Calculated properties

formula & symmetry & case & method & result & measured \\
\hline
NaMgAs & P4/nmm & - & PET-OMAD-S (machine-learned potential) & shear modulus (Hill average) 18.66 GPa; Young's modulus (Hill average) 46.93 GPa; elastic constant C11 71.86 GPa; elastic constant C12 8.33 GPa; elastic constant C13 17.51 GPa; elastic constant C33 59.97 GPa & - \\
aluminum arsenide & - & - & GGA-PBEsol & mean lattice thermal conductivity at 300 K 74.66 W/(m K); mean lattice thermal conductivity at 300 K with a single isotope of each element 74.66 W/(m K) & thermal conductivity = 0.8 W/(cm K) (zincblende) \\
VWCN & No. 160 & - & LAK & energy of formation -0.34 eV per atom & - \\
hcp Ag & P63/mmc & at 1.5 GPa & SCC-DFTB (tight binding) & density of states within about 0.2 eV of the Fermi level 0.339 states/eV per atom; mean Fermi velocity 11.51 10⁵ m/s & - \\